Computed values

DFT-PBEsol predicts that tin-alloyed rutile TiO₂ containing 1 Sn in place of Ti per 8 formula units (P1 structure, (101) film constrained to the RuO₂ lattice, directions refer to the ideal rutile cell, single-domain response at fixed strain and 0 K) (remark: the same calculation in r2SCAN+rVV10 missed its lab check; a very soft mode makes the permittivity uncertain normal to the film; functionals disagree on whether it's polar; for one orientation of the dopants; the cell is polar, so this may be a frozen ferroelectric's response; undoped rutile TiO2 comes out much too soft) has a minimum eigenvalue of the total (electronic + ionic) dielectric tensor of 151, a middle eigenvalue of the static dielectric tensor of 201 and a largest eigenvalue of the static dielectric tensor of 381.